{"formula": "tetragonal LaSi2Al2", "sg": "#139", "xc": "r2SCAN", "average volume per atom [Å³/atom]": 19.2}
{"formula": "rhombohedral Hf2Y", "sg": "#166", "xc": "PBEsol", "remark": "without LO-TO splitting", "highest phonon wavenumber at q = 0 (without LO–TO splitting) [1/cm]": 139}
{"formula": "tetragonal CdMgS2", "sg": "#115", "xc": "PBEsol", "formation energy [eV atom⁻¹]": -1.02}
{"formula": "cubic AlIn7P8", "sg": "#216", "xc": "HSE06", "average volume per atom [Å³/atom]": 25.0}
{"formula": "orthorhombic SnAgCuY2", "sg": "#38", "xc": "WC", "N(E) within ~0.2 eV of EF [states/eV per atom]": 0.726}
{"formula": "rhombohedral Ga2CaB2O7", "sg": "#155", "xc": "PBEsol", "average volume per atom [Å³/atom]": 13.7}
{"formula": "triclinic TaAs2", "sg": "#2", "xc": "PBEsol", "average volume per atom [Å³/atom]": 17.7}
{"formula": "rhombohedral NbTlO3", "sg": "#160", "xc": "HSE12", "remark": "without LO-TO splitting", "highest phonon wavenumber at q = 0 (without LO–TO splitting) [1/cm]": 652}